DFT results

Compound, Symmetry, Case, Theory, Remark, Calculated band gap [eV]
tetragonal MnN (manganese mononitride), I4/m, "(110) face, d_slab = 10.5 Å", HSE12, doubtful, 0.29